Simulation summary

Compound & System & Method & Remark & Smallest-magnitude principal value of the ¹¹B hyperfine tensor [MHz] & ¹¹B principal hyperfine component A$_2$ (intermediate in magnitude) [MHz] & Principal ¹¹B hyperfine coupling constant with the largest absolute value [MHz] & Core-polarization correction to the ¹¹B Fermi-contact hyperfine coupling [MHz] \\
\hline
cubic BN & antisite B on the N sublattice ($\mathrm{B_{N}}$), charge +3, spin 1/2, about C1 symmetry, nucleus: B with 4 N at 1.53 to 1.61 Å, 2.32 Å from the atom with the most spin & HSE06 & this charge is never the stable one; in a test radical the isotropic part was over 25% off the all-electron value & 11.6 & 13.3 & 16.8 & -0.66 \\